r2SCAN run on zinc-blende GaAs (No. 216), N-for-As substitution next to a Cu-for-Ga substitution (N_As–Cu_Ga), most favourable atomic arrangement for each defect charge finished: trace of the relaxation volume tensor for q = -2, EF at the VBM = -33.4 Å^3, relaxation volume in charge state -2 with the Fermi level at the conduction band minimum = -68.9 Å^3, ∂E^f/∂ε_biax, (001) plane, tensile ε > 0, q = -2, EF = VBM = 173 meV/%, lowest slope of formation energy vs. tensile strain among defect orientations, uniaxial stress along [110], charge -2, Fermi level at the valence band maximum = 78 meV/%, max. dE_f/dε over orientations (uniaxial stress ∥ [110], tensile ε > 0, q = -2, EF = E_VBM) = 92 meV/%
r2SCAN run on Si substituting for Cu at the coincidence interface of Al-terminated θ-CuAl2(001) with Ta-terminated WC-type TaN(0001), solute replacing Cu, d = 3.1 Å from the interface plane, solute density 1/1.08 nm⁻², coincidence cell 3:15, twist 15°, ε(TaN) = 0.1%, -3.7% (remark: not checked against measurements; an idealized interface, with no sites tried inside the TaN) finished: impurity segregation energy with respect to a substitutional lattice site in bulk CuAl2 (negative if bound) = -0.12 eV
r2SCAN molecular dynamics run on clean Cu(110) + 8.4 Br/nm², recoil ejection of Br from the surface, individual trajectory of bromine recoiling perpendicularly outward from the very top of the slab, initial kinetic energy 3.423 eV, 2 Br–Cu bonds to the surface, 0 K, 0.72 nm² cell (remark: may be off, as the trajectory didn't conserve energy well) finished: maximum attractive force on the departing Br atom = 1.39 eV/Å, outward z-displacement of Br at max. force = 0.77 angstrom, θ_exit (from the surface normal, as the Br comes clear) = 0 degrees, lateral kinetic energy of the Br atom as it clears the surface = 0.00 eV, slab KE as Br clears the surface = 0.18 eV, max. displacement in the slab as the Br gets clear = 0.32 angstrom
ωB97M-V//r2SCAN+rVV10 run on bare rutile TiO2(110), etch step CHF3(g) → CHF2 (on 1 O and 1 Ti) + F (on 1 Ti) (CHF3 breaking its C-F bond), 1.15 nm² cell (remark: not checked against measurements; sensitive to the slab's thickness) finished: energy of adsorption before the reaction step (negative if bound) = -0.66 eV, reaction energy ΔEr from the isolated reactants to the product = -1.89 eV
RPBE//rev-vdW-DF2 run on loss of one H atom from adsorbed CH3 to the Si/Ti-terminated Ti5Si3(0001) surface, leaving CH2* and H* (remark: not checked against measurements; the program warned about an electronic state) finished: reaction energy with each species adsorbed separately = -0.45 eV
LAK on r2SCAN geometries run on amorphous In-Ga-Zn oxide (In:Ga:Zn = 1:3:6), O atom (bonded to 2 Ga and 1 Zn; 2.86 Å from the defect) at an O vacancy holding two H (charge 0; as two H on metals; the missing O was bonded to 1 Ga and 3 Zn; nearest metals Ga at 1.6 Å, Zn at 2.1 Å, Zn at 2.2 Å, Zn at 2.7 Å and Zn at 3.4 Å) (remark: such values missed their lab check; a learned potential made the glass) finished: ¹⁷O quadrupole coupling constant (C_Q) = 3.99 MHz
PBEsol run on pristine Ir(111), band of the bend of SiH bonded to three Ir (the lower in wavenumber of 2 such; one mode per cell) at the reacting site after the step SiH2Cl* → SiH2* + Cl* (earlier: SiH2Cl2 dissociates at its bond to Cl), A_cell = 1.0 nm² (remark: not checked against measurements; one H had left the Si atom beforehand, which the equation doesn't show; the product may have lower forms) finished: infrared band strength per cell for out-of-plane polarisation = 0.0 km/mol
ωB97M-V//ωB97X-D3(BJ) run on gas-phase ion-pair formation e⁻ + SiI(NMe2)2 → SiI(NMe2)⁻ + NMe2⁺ (rearranged) + e⁻ (remark: not checked against measurements) finished: reaction threshold energy from thermochemistry at 0 K = 7.04 eV
HSE06 run on Si3N4 on the polar planes of Al0.25Ga0.75N, N atom (bonded to 2 Si at 1.64 to 1.66 Å with an angle of 152°; 0.0 Å from the defect's centre; 3.5 Å into the amorphous Si3N4 from the interface at the N face (000-1) of Al0.25Ga0.75N) at an N dangling bond (backed by two Si) (charge -1; 3.5 Å into the amorphous Si3N4 from the interface at the N face (000-1) of Al0.25Ga0.75N) in a stack (remark: one small model of the interface) finished: N IAO charge (ground state) = -1.19 e
r2SCAN+rVV10//rev-vdW-DF2 run on SiH2CH3/CoSi(100) adsorption system (Co/Si-terminated, precovered with 13.7 Si atoms nm⁻²), lateral cell area: 1.17 nm² (remark: the same calculation in rev-vdW-DF2 missed its lab check on clean surfaces; the slab's lower magnetic state isn't used) finished: formation energy w.r.t. CH4(g) + SiH4(g) + H2(g) = -0.60 eV, ΔE_ads relative to the clean surface (positive = weaker adsorption) = 0.65 eV
HSE06 on r2SCAN geometries run on amorphous In-Ga-Zn-O (In:Ga:Zn = 1:2:1), O atom (bonded to 1 In and 2 Ga at 1.84 to 2.39 Å), defect-free quenched configuration #6 (remark: such values missed their lab check; a learned potential made the glass) finished: ¹⁷O quadrupole coupling constant (C_Q) = 5.59 MHz
LAK on r2SCAN geometries run on amorphous In-Ga-Zn oxide (In:Ga:Zn = 10:1:1), Ga atom (bonded to 4 O; 3.72 Å from the defect) at an O vacancy (charge +2; the missing O was bonded to 2 In and 1 Zn; nearest metals Zn at 1.7 Å, In at 2.5 Å, In at 2.6 Å, In at 3.4 Å and In at 3.5 Å) (remark: such values missed their lab check; a learned potential made the glass) finished: ⁷¹Ga quadrupolar coupling constant C_Q = 13.9 MHz
HSE06 run on near-interface Si dangling bond backed by three O, SiO2 on Si0.75Ge0.25(110) strained to Si, 4.3 Å into the amorphous SiO2 from interface 2, total charge 0, reaction: Si-Cl + H2O → Si-OH + HCl (remark: one path at one site in one model; an end point may not be fully relaxed; not checked against measurements) finished: activation energy for the reverse reaction, Ea,r = 0.49 eV
r2SCAN on HSE06 geometries run on θ-Al2O3, Al-site vacancy next to a Hf-for-Al substitution (V_Al–Hf_Al), charge +1, spin 3/2, on the Al site with 4 O at a mean 1.77 Å and the Al site with 4 O at a mean 1.77 Å, about Cs symmetry, nucleus: Hf with 6 O at 1.98 to 2.16 Å, part of the defect, 3.41 Å from the atom with the most spin (remark: the ground state is unsure; the isotropic part lacks core polarization) finished: isotropic component of the ¹⁷⁷Hf hyperfine tensor = -5.91 MHz, ¹⁷⁷Hf dipolar HFC A_dip (A∥ = A_iso + 2A_dip) = 0.59 MHz
r2SCAN ΔSCF run on bixbyite Sc2O3, O-site vacancy next to a F-for-O substitution (V_O–F_O), charge -1, atom: O with 4 Sc at 2.03 to 2.12 Å, 4.6 Å from the defect (remark: such values missed their lab check) finished: O 1s binding energy shift with respect to the pristine bulk = -0.46 eV, initial-state term of ΔEB(O 1s) (defective minus perfect crystal) = -0.35 eV, final-state contribution to the O 1s core-level shift relative to the perfect crystal = -0.11 eV
r2SCAN with a full core hole run on amorphous Ga-Zn oxide (Ga:Zn = 1:2), O atom (neighbours Zn at 1.89 Å (which has 4 O), Zn at 2.02 Å (4 O), Zn at 2.07 Å (4 O), Zn at 2.16 Å (4 O)), defect-free, quenched sample 7, rearranged to a lower form, 1 eV broadening, energy scale calibrated to ZnO's measured peak (remark: such values missed their lab check; a learned potential made the glass) finished: O K-edge onset energy (σ = 0.25 Mb) = 531.58 eV, center of mass of the O K-edge XAS spectrum between 528 and 548 eV = 538.42 eV, X-ray absorption peak energy Ep (O K edge, 1st of 4 peaks) = 533.9 eV, O K-edge absorption peak energy (2nd of 4 peaks) = 536.7 eV, hν at O K-edge XAS peak 3 of 4 = 541.7 eV, O K-edge XAS peak position (4th of 4 peaks) = 545.4 eV